r²SCAN+rVV10 gives a-Sn0.68Zn0.23Hf0.09O1.77 (remark: a learned potential made the glass) a density of 6.619 g/cm³, a Young's modulus of 124 GPa, a mean coordination of the cations of 5.60, a mean bond length of 2.055 Å and a formation energy of -1.90 eV/atom. DFT (r2SCAN) gives a-In0.85Sn0.08Al0.07O1.54 (remark: a learned potential made the glass) a static dielectric constant of 15.5. r²SCAN+rVV10 predicts that a-Hf0.79La0.14Si0.07O1.93 (remark: a learned potential made the glass) has a density of 8.322 g/cm³, a Young's modulus of 117 GPa, a mean coordination of the cations of 6.24, a mean bond length of 2.140 Å and a formation energy of -3.68 eV/atom. r²SCAN with HSE06's shift predicts that a-In0.5Zn0.35Al0.15O1.325 (remark: a learned potential made the glass) has a refractive index at 633 nm of 2.045. r²SCAN+rVV10 gives a-S11Sb56Te33 (remark: a learned potential made the glass) a density of 5.727 g/cm³, a Young's modulus of 23.5 GPa, a mean coordination of 2.72, a mean bond length of 2.837 Å and a formation energy of 0.00329 eV/atom. DFT (r2SCAN) predicts that amorphous In95Si5 oxide (remark: a learned potential made the glass) has a static dielectric constant of 14.8. r²SCAN+rVV10 gives a-Si0.39Ta0.38La0.23O2.075 (remark: a learned potential made the glass) a density of 5.426 g/cm³, a Young's modulus of 69.4 GPa, a mean coordination of the cations of 5.28, a mean bond length of 2.032 Å and a formation energy of -3.17 eV/atom. DFT (r2SCAN) gives a-Ti0.62Ge0.27Zr0.11O2 (remark: a learned potential made the glass) a static dielectric constant of 21.1. DFT (r2SCAN) gives a-In0.4Sn0.23Zn0.23W0.14O1.71 (remark: a learned potential made the glass) a static dielectric constant of 15.2. DFT (r2SCAN) gives amorphous Al68Mg25B7 oxide (remark: a learned potential made the glass) a static dielectric constant of 8.36. r²SCAN+rVV10 predicts that amorphous Sb25Se75 (remark: a learned potential made the glass) has a mean coordination of 2.39 and a formation energy of -0.0689 eV/atom. r²SCAN+rVV10 gives a-Ba0.5Hf0.34Zr0.16O1.5 (remark: a learned potential made the glass) a density of 6.508 g/cm³, a Young's modulus of 64.3 GPa, a mean coordination of the cations of 6.24, a mean bond length of 2.448 Å and a formation energy of -3.46 eV/atom. r²SCAN+rVV10 gives a-Ge13Se34Te53 (remark: a learned potential made the glass) a density of 5.086 g/cm³, a Young's modulus of 17.3 GPa, a mean coordination of 2.34, a mean bond length of 2.595 Å and a formation energy of -0.000457 eV/atom. r²SCAN+rVV10 predicts that a-SiAlBSrOxNy (Si:Al:B:Sr = 58:15:14:13, O:N = 50:50) (remark: a learned potential made the glass) has a density of 3.028 g/cm³, a Young's modulus of 122 GPa, a mean coordination of the cations of 4.30, a mean bond length of 1.918 Å and a formation energy of -2.02 eV/atom. r²SCAN+rVV10 predicts that a-Ge16Sb27Se57 (remark: a learned potential made the glass) has a density of 4.942 g/cm³, a Young's modulus of 19.8 GPa, a mean coordination of 2.67, a mean bond length of 2.556 Å and a formation energy of -0.163 eV/atom. DFT (r2SCAN) gives a-Ge25Sb8Se50Te17 (remark: a learned potential made the glass) a static dielectric constant of 13.9. r²SCAN+D3 predicts that a-Ga8Ge24Sb10Se44.7Te13.3 (remark: a learned potential made the glass) has a formation energy of -0.203 eV/atom. r²SCAN with HSE06's shift gives amorphous Hf53La38Zr9 oxynitride with 36% N (remark: a learned potential made the glass) a calculated Tauc gap of 3.50 eV and a refractive index at 633 nm of 2.320. r²SCAN with HSE06's shift gives amorphous Al37Hf32Zr31 oxynitride with 28% N (remark: a learned potential made the glass) a calculated Tauc gap of 3.76 eV and a refractive index at 633 nm of 2.191. DFT (r2SCAN) predicts that amorphous Si76H24 at 2.107 g/cm³ (remark: a learned potential made the glass) has a static dielectric constant of 14.2. DFT (r2SCAN) predicts that amorphous In79W13Si8 oxide (remark: a learned potential made the glass) has a static dielectric constant of 13.8. r²SCAN+rVV10 predicts that a-SiAlOxNy (Si:Al = 91:9, O:N = 55:45) (remark: a learned potential made the glass) has a density of 2.697 g/cm³, a Young's modulus of 145 GPa, a mean coordination of the cations of 3.99, a mean bond length of 1.698 Å and a formation energy of -2.02 eV/atom. r²SCAN with HSE06's shift gives a-SiAlOxNy (Si:Al = 79:21, O:N = 49:51) (remark: a learned potential made the glass) a calculated Tauc gap of 5.34 eV and a refractive index at 633 nm of 1.800. DFT (r2SCAN) gives a-HfAlYOxNy (Hf:Al:Y = 82:13:5, O:N = 80:20) (remark: a learned potential made the glass) a static dielectric constant of 20.1. r²SCAN with HSE06's shift predicts that a-SiZrOxNy (Si:Zr = 78:22, O:N = 24:76) (remark: a learned potential made the glass) has a calculated Tauc gap of 3.59 eV and a refractive index at 633 nm of 2.144. DFT (r2SCAN) gives amorphous Si94Sr6 oxynitride with 67% N (remark: a learned potential made the glass) a static dielectric constant of 7.98. r²SCAN+rVV10 gives amorphous Zr67Si33 oxynitride with 22% N (remark: a learned potential made the glass) a density of 4.598 g/cm³, a Young's modulus of 124 GPa, a mean coordination of the cations of 5.45, a mean bond length of 2.028 Å and a formation energy of -2.94 eV/atom. DFT (r2SCAN) gives a-Zn0.77Ga0.23O1.115 (remark: a learned potential made the glass) a static dielectric constant of 11.6. DFT (r2SCAN) gives a-Ti0.22Zr0.16Ta0.11Te0.51O2.055 (remark: a learned potential made the glass) a static dielectric constant of 21.5. r²SCAN+rVV10 predicts that a-As19Ge16Sb22Te43 (remark: a learned potential made the glass) has a density of 5.621 g/cm³, a Young's modulus of 24.9 GPa, a mean coordination of 2.81, a mean bond length of 2.720 Å and a formation energy of 0.0550 eV/atom. DFT (r2SCAN) predicts that a-Sb10Se68Te22 (remark: a learned potential made the glass) has a static dielectric constant of 19.3. r²SCAN+rVV10 gives a-Ge17Si29Te54 (remark: a learned potential made the glass) a density of 4.601 g/cm³, a Young's modulus of 26.2 GPa, a mean coordination of 2.91, a mean bond length of 2.550 Å and a formation energy of 0.0517 eV/atom.